formula  symmetry  case  method  result
Y2AuAl  P4/mmm, no. 123  -  DFT-r2SCAN  field gradient Vzz (Y) -1.49 ×10²¹ V/m²; field gradient's asymmetry (Y) 0.80; field gradient Vzz (Al) 0.45 ×10²¹ V/m²; field gradient's asymmetry (Al) 0.00; quadrupole coupling size (Al) 1.60 MHz; highest NQR line (Al) 0.479 MHz
Sr3Rh2Sb3  Cmcm  121Sb Mössbauer spectrum  r2SCAN+rVV10  mean isomer shift against InSb 1.05 mm/s
SrY6Te8  Fm-3m, no. 225  -  r2SCAN+rVV10  unscreened plasma energy of free electrons 3.90 eV; lowest plasmon 15.42 eV; sunlight absorbed by an opaque piece 62 %; daylight through a 10 nm film 79 %; mean interband ε2 from 800 to 2500 nm 3.1
Sr2ZnGaN  P21/m, no. 11  -  DFT-r2SCAN  elastic constant (C46) -0.4 GPa